amorphous HfO2 with 6.7 OH/nm², reaction Hf(NO3)4 → Hf(NO3)3* + NO3* at a full inhibitor layer of acetic acid (bound by AcOH + OH* → C2H3O2* + H2O; 6.7 per nm²), less one molecule per cell,, 1.19 nm² of surface per supercell by rev-vdW-DF2//r²SCAN+rVV10 (remark: not checked against measurements; one patch of a glass that a learned potential made) => final-state energy with products adsorbed, relative to reactants at infinite separation 0.04 eV
bare TiSi2(001) in the C54 phase, reaction MoCl5 → MoCl4* + Cl* at a full inhibitor layer of ethanol (bound by EtOH → C2H5O* + H*; 5.1 per nm²), 10 Pa gas pressure, 1.57 nm² cell by transition-state theory on r²SCAN+rVV10 (remark: not checked against measurements; from a constrained structure, not a true saddle; the adsorbed precursor is ionized, so this holds only at about one per cell; the inhibitors move aside, over an unknown barrier; the slab has a lower form; the top may be a constrained point on the way into the layer; with estimated vibrations) => Arrhenius activation energy referenced to the adsorbed state at 400 °C 0.55 eV, log₁₀ of the Arrhenius prefactor for the surface reaction starting from the adsorbed state, in s⁻¹, at 400 °C 12.2, log10(k/s⁻¹) from the adsorbed state at 400 °C 8.0, lg(rf / s⁻¹) per site, reverse reaction excluded, T = 400 °C 4.1
(2×1)-reconstructed Si(100) with each dimer capped by one NH2 and one H (NH2 groups all on the same side of the row), reaction N-H* + Ru(EtCp)2 → N-Ru(EtCp)* + EtCpH (Ru(EtCp)2 = bis(ethylcyclopentadienyl)ruthenium) at a full inhibitor layer of butanethiol (bound by BuSH + NH2* → C4H9S* + NH3; 3.4 per nm²), less one molecule per cell,, 1.18 nm² of surface per supercell by HSE06-D3(BJ)//r²SCAN+rVV10 (remark: not checked against measurements) => apparent barrier (transition state vs. separated reactants) 2.47 eV, final-state energy with products adsorbed, relative to reactants at infinite separation 1.78 eV, reaction energy including product desorption, relative to the separated reactants 1.79 eV
amorphous Al2O3 with 7.2 OH per nm², reaction O-H* + MoO2Cl2 → O-MoO2Cl* + HCl at a full inhibitor layer of octylphosphonic acid (bound by OctPO3H2 → OctPO3H2*; 4.5 per nm²), less one molecule per cell,, 1.11 nm² cell by ωB97M-V//r²SCAN+rVV10 (remark: not checked against measurements; from a constrained structure, not a true saddle; one patch of a glass that a learned potential made; the reference layer relaxed to a lower form; the slab has a lower form; the top may be a constrained point on the way into the layer) => apparent barrier (transition state vs. separated reactants) 0.07 eV
clean Ru(0001) surface, reaction HfCl4 → HfCl4* (between the inhibitors) at a full inhibitor layer of pivalic acid (bound by tBuCOOH → C5H9O2* + ½ H2; 3.8 per nm²), less one molecule per cell,, 10 Pa gas pressure, 1.57 nm² cell by transition-state theory on optB88-vdW//r²SCAN+rVV10 (remark: not checked against measurements; from a constrained structure, not a true saddle; other bonds change too; the inhibitors move aside, over an unknown barrier; the top may be a constrained point on the way into the layer; with estimated vibrations) => log10 of the net turnover frequency in s⁻¹ at 350 °C, neglecting competing reactions -1.3
clean W(110) surface, reaction MoO2(acac)2 → C10H13MoO6* + H* (by C-H scission; MoO2(acac)2 = bis(acetylacetonato)dioxomolybdenum) at a full inhibitor layer of acetylacetone (enol) (bound by Hacac → C5H7O2* + ½ H2; 2.7 per nm²), less one molecule per cell,, 10 Pa gas pressure, 1.48 nm² cell by transition-state theory on rev-vdW-DF2//r²SCAN+rVV10 (remark: not checked against measurements; assumes that the H is carried off; with estimated vibrations) => log10 of the net turnover frequency in s⁻¹ at 150 °C, neglecting competing reactions 4.2, log10 of the net turnover frequency in s⁻¹ at 250 °C, neglecting competing reactions 4.1, log10 of the net turnover frequency in s⁻¹ at 350 °C, neglecting competing reactions 4.1
amorphous TiO2 at an OH density of 4.1 per nm² on which Mo(cht)(CO)3 has bound as O-Mo(CO)3(cht·H)* by taking H from a surface O-H*, reaction Mo(CO)3(cht·H)* + H2 → Mo(CO)2(cht·H)(H2)* + CO, 10 Pa gas pressure, 1.46 nm² cell by transition-state theory on ωB97M-V//r²SCAN+rVV10 (remark: not checked against measurements; a lower path may exist; one patch of a glass that a learned potential made; the ligand could probably leave far faster unaided) => Arrhenius activation energy referenced to the adsorbed state at 250 °C 0.75 eV, log10(k/s⁻¹) from the adsorbed state at 250 °C 9.9, log10 of the fraction of impinging molecules that react at 250 °C -6.5
amorphous MoO3 with 4.1 OH per nm² (a model of molybdenum's native oxide), reaction Ru(tmm)(CO)3 → Ru(tmm)(CO)2* + CO (Ru(tmm)(CO)3 = tricarbonyl(trimethylenemethane)ruthenium) at a full inhibitor layer of pyridine (bound by pyridine → C5H4N* + H*; 2.0 per nm²), 1.46 nm² cell, gas at 10 Pa by transition-state theory on rev-vdW-DF2//r²SCAN+rVV10 (remark: not checked against measurements; its electronic state is in doubt; one patch of a glass that a learned potential made; with estimated vibrations) => log10 of the reverse rate constant in s⁻¹ at 250 °C 9.5, Ea for desorption of the gaseous product (Arrhenius, 250 °C) 0.25 eV, lg(k_des/s⁻¹) for gaseous product desorption, T = 250 °C 11.8, log10 of the fraction of impinging molecules that react at 250 °C -13.4